{"compound": "Al₂SbAs", "space_group": "P-4m2, tetragonal", "system": "Pd_Al, an ordered alloy", "method": "hybrid DFT (HSE06)", "d_min(Pd–As), q = +1 [angstrom]": 2.43, "Pd displacement from the ideal lattice site, charge state +1 [angstrom]": 0.39, "d_min(Pd–As), q = 0 [angstrom]": 2.48, "Pd displacement from the ideal lattice site, charge state 0 [angstrom]": 0.27, "d_min(Pd–As), q = -1 [angstrom]": 2.51, "Pd displacement from the ideal lattice site, charge state -1 [angstrom]": 0.09}